Calculated properties

r2SCAN run on orthorhombic RhMnLiO4 [Imma, No. 74], element: Li finished: energy above hull after full Li removal = 179 meV/atom
r2SCAN run on LiCr(CO3)2 [R-3], element: Li finished: energy above hull after full Li removal = 120 meV/atom